Computed values

Q: What does DFT-r2SCAN give for MoFe4Au (F-43m) (remark: doubtful)?
A: The magnetization M is 1.36 Bohr magnetons per atom.